First-principles data

Within PBEsol on HSE06 geometries, a pair made of arsenic incorporated on the silicon sublattice and vanadium incorporated on the silicon sublattice in 4H-SiC (4H polytype, charge 0, spin 1, on the hexagonal site of Si and the quasi-cubic site of Si, about Cs symmetry, nucleus: V with 4 C at 2.01 to 2.07 Å, part of the defect and with the most spin) (remark: not checked against measurements) is found to have an eQV_zz/h (⁵¹V) of -0.82 MHz.